DFT results

Calculations on SiC (P3m1) (+1% uniaxial strain along [1-100]) with GFN1-xTB (tight binding) yield a hole effective mass mh* harmonically averaged over directions of 0.990 m_e, an elastic strain energy of 1.230 meV/atom and an applied uniaxial stress (σ > 0 for tension) of 3.489 GPa. Experiment gives unstrained SiC (α, P63mc) a hole mass of 1 m_e (weighted average).
With DFT-PBEsol, we obtain for monoclinic Sr2LuAsO6 (C2/m, #12) (remark: doubtful) a hole effective mass mh* harmonically averaged over directions of 2.166 m_e.
Calculations on monoclinic Sn3Si3N8 (Pm, #6) with DFT-r2SCAN (remark: doubtful) yield a hole effective mass mh* harmonically averaged over directions of 2.190 m_e.
With DFT-r2SCAN, we obtain for trigonal Ba3Mg4Zn2Sb6 (P31m, #157) ([11-20] axis strained uniaxially by -1.6%) a hole effective mass mh* harmonically averaged over directions of 0.216 m_e, an elastic strain energy of 1.693 meV/atom and an applied uniaxial stress (σ > 0 for tension) of -1.058 GPa.
With r²SCAN+rVV10, we obtain for tetragonal VNbO5 (P4/nmm, #129) (+1.5% strain along [100], no Poisson relaxation) a hole effective mass mh* harmonically averaged over directions of 2.223 m_e.
Calculations on CaSnNb2O8 (I-4m2) with DFT-r2SCAN yield a hole effective mass mh* harmonically averaged over directions of 5.692 m_e and a median of the optical transition energies of 7.817 eV.
With SCAN+rVV10, we obtain for AgGaS2 (P3m1) a hole effective mass mh* harmonically averaged over directions of 0.545 m_e.
With DFT-r2SCAN, we obtain for monoclinic BaSnTi2O6 (Cm, #8) (remark: doubtful) a hole effective mass mh* harmonically averaged over directions of 2.204 m_e.
With DFT-r2SCAN, we obtain for orthorhombic strontium stannate (Imma, #74) (remark: doubtful) a hole effective mass mh* harmonically averaged over directions of 1.667 m_e.
Calculations on tetragonal MgTl2CdF6 (P4/mmm, #123) (6 GPa) with DFT-PBEsol (remark: doubtful) yield a hole effective mass mh* harmonically averaged over directions of 0.818 m_e.
Calculations on orthorhombic BaGa2Se4 (Cccm, #66) (+2.25% equibiaxial strain in (010), other strain components zero) with SCAN yield a hole effective mass mh* harmonically averaged over directions of 0.647 m_e.
With DFT (LDA), we obtain for AlSiSbN4 (R3) a hole effective mass mh* harmonically averaged over directions of 1.470 m_e.